r2SCAN predicts that nitrogen on the oxygen site near the interface of a-HfO2 on a-InGaZn4O7 (6.5 Å into the amorphous InGaZn4O7 from interface 2, at a site bonded to 1 Ga + 1 In + 2 Zn) (remark: one site in one model; a metastable level in HSE06; the glass itself may hold the carrier; includes a wider rearrangement of the stack; not converged with the cell's size; an unsure charge correction; the same calculation in HSE06 missed its lab check) has a Fermi level above the amorphous InGaZn4O7 VBM at which charge states +4 and +3 have equal formation energy of 0.94 eV and a Fermi level above the amorphous InGaZn4O7 VBM at which charge states +3 and +2 have equal formation energy of 1.03 eV.